Computed values

Ti4WCo3 (P4/mmm) | r²SCAN | net spin moment (with spin-orbit coupling) 2.29 μB per formula unit
tetragonal NiRh<sub>2</sub>Zn<sub>4</sub> (I4/mmm, no. 139) | r²SCAN | formation energy -0.4 eV/atom
orthorhombic HoAlGe (Cmcm, no. 63) | r²SCAN | shear modulus 63.5 GPa | Young's modulus 154 GPa | Poisson ratio 0.22 | density 7.37 g/cm³ | hydrostatic bulk modulus 90.8 GPa | universal anisotropy index 0.33
tetragonal YTiZn<sub>2</sub> (P4/mmm, no. 123) | r²SCAN | reflectance (450 nm) 43 % | reflectance (550 nm) 50 % | reflectance (633 nm) 52 % | reflectance (650 nm) 51 %